At the r²SCAN level, Pr$_3$BiO$_4$Br$_4$ (P4mm, tetragonal) (remark: 4f levels left out) shows a theoretical energy gap of 3.82 eV.

At the r2SCANh level, ZrZn8Ge3Si4P16 (I-4) shows a theoretical energy gap of 1.92 eV.

At the r2SCAN+rVV10 level, YAuTe$_2$ (P3m1, trigonal) shows a modulus of rigidity (G) of 15 GPa and a modulus of elasticity of 41 GPa.

At the r²SCAN level, MgHg$_2$Cd$_2$Te$_5$ (C2, monoclinic) shows a r2SCAN-calculated ε$_{inf}$ of 8.56.

At the r²SCAN level, potassium oxalate (Pbam, orthorhombic) shows a B$_0$ of 37 GPa.

At the r²SCAN level, monoclinic AlNbO4 (C2/m) shows a modulus of rigidity (G) of 82 GPa and a modulus of elasticity of 216 GPa.

At the r2SCAN+rVV10 level, ZrTa$_2$C (021) (Cmmm, orthorhombic) shows a surface energy σ of 2.87 J m-2.

According to r2SCAN+rVV10, Pb$_2$Se$_5$ (P1, triclinic) has a net magnetization of 0.00 μ_B/atom.

At the r²SCAN level, BST50 (001) (I4mm, tetragonal) shows a surface energy σ of 1.15 J m-2.

According to r²SCAN, CuHg$_2$InS$_4$ (I-4, tetragonal) has a B$_0$ of 66 GPa.

According to r²SCAN, Zr$_{18}$Se$_{35}$ (P3m1, trigonal) (spin polarisation off) has an atomic volume of 27.4 Å³/atom.

According to r²SCAN, Ni$_4$Pt$_5$ (I4/mmm, tetragonal) has an atomic volume of 13.6 Å³/atom.

At the r2SCAN+rVV10 level, MgInF$_5$ (C2/c, monoclinic) shows a B$_0$ of 95 GPa.

At the r2SCAN+rVV10 level, SrHf(BO$_3$)$_2$ (01-12) (R-3, rhombohedral) shows a depth of the conduction band minimum below the vacuum level in semilocal DFT of 1.87 eV and a semilocal ionization energy of 7.73 eV.

At the r²SCAN level, åkermanite (dicalcium magnesium disilicate) shows a ρ of 2.97 g/cm3, an energy relative to competing phases of 21 meV/atom and a crystal binding energy relative to isolated atoms of 6.13 eV per atom. When it is measured, the density is 2.94 g/cm³ (akermanite, mineral specific gravity).

According to derived from HSE06, and from the study of doping limits (r2SCAN, against HSE06's band edges), CuCd$_2$GaS$_4$ (Cm, monoclinic) has an energy difference between the n-type and p-type doping limits of 0.62 eV.

At the r2SCAN+U+rVV10 level, cesium manganese chloride (R-3m, rhombohedral) shows a B$_0$ of 25 GPa.

According to r2SCANh, Ag$_8$SnAs$_7$Se$_{16}$ (P-1, triclinic) has a ρ of 6.34 g/cm3 and an energy relative to competing phases of 82 meV/atom.

At the r2SCAN+D4 level, Sb$_3$AsTe$_6$ (P2$_1$/m, monoclinic) shows an exfoliation energy (E$_{exf}$) of 26.8 meV/Å², an ionisation energy of a free-standing layer of 4.574 eV, an isolated-layer net areal moment density m/A of 0 μB per nm², a theoretical ΔE (lowest direct gap − fundamental gap, free-standing 1L) of 0.19 eV and a theoretical band gap increase from bulk to freestanding monolayer of 0.20 eV.

At the r²SCAN level, Cs2Au3Sn2 (P21/c) shows an E$_{form}$ of -0.36 eV per atom.

At the r²SCAN level, ZnHfF6 (Fm-3m) shows a r2SCAN-calculated ε$_{inf}$ of 2.07.

At the r2SCAN+D4 level, Y$_4$TeS$_2$ (R-3m, rhombohedral) (remark: the magnetic order is undecided) shows a net magnetization of 0.03 μ_B/atom.

At the HSE06 level, Ge$_2$SiSe$_6$ (I-42d, tetragonal) shows a theoretical energy gap of 2.54 eV.

According to r2SCAN+rVV10, NaSn$_2$Se$_3$ (105) (Immm, orthorhombic) has an E$_{vac}$ − E$_F$ of 4.53 eV.